Within ωB97M-V//r2SCAN+rVV10, the reaction [C2H5O]* + MoO2Cl2 → Cl* + [C2H5O]MoO2Cl at a full inhibitor layer of ethanol (bound by EtOH + OH* → C2H5O* + H2O; 3.4 per nm²) on amorphous WO3 with 4.1 OH per nm² (a model of tungsten's native oxide) (1.46 nm² cell) (remark: not checked against measurements; from a constrained structure, not a true saddle; one patch of a glass that a learned potential made; the products lie above the transition state) is found to have a transition-state energy (relative to the separated reactants) of 1.38 eV.
Within LAK + Boltzmann transport with a constant relaxation time, La4Pb3 (I-43d) (r2SCAN structure) (remark: the same calculation in r2SCAN missed its lab check on Hall coefficients for a constant mean free path; its Fermi surface is small, so slight doping could change this greatly; it has a gap, or nearly one, in some functional, so may be no metal; the mean Hall coefficient's sign depends on the scattering that is assumed) is found to have an ordinary weak-field Hall coefficient at 295 K (negative if electron-like) of 351 ×10⁻¹⁰ m³/C.
the splitting of adsorbed cyclo[CH(SiCl2)CHCHCHCH] into surface-bound Cp and SiCl2 fragments on the RhSi(011) slab terminated by silicon (MnP-type phase, cell edges b < a < c) was studied in harmonic transition-state theory on RPBE//rev-vdW-DF2, where its log10 of the forward rate constant in s⁻¹ (200 °C) equals 5.3, its log10 of the forward rate constant in s⁻¹ (300 °C) equals 6.9, its log10 of the forward rate constant in s⁻¹ (400 °C) equals 7.9 and its log10 of the backward rate constant in s⁻¹ (300 °C, per site at unit coverages) equals 6.5.
The germanium–vacancy pair in Ir (ground-state configuration along the migration path) was studied in GGA-PBEsol (remark: this method missed its lab check), where its relaxation volume equals -4.6 Å³.